First-principles data

Calculations on BeGa2Te4 [I-4] with r2SCAN yield an electron drift mobility μ computed using AMSET at a carrier density of 10¹⁹ cm⁻³ and 300 K of 134 cm²/(V s).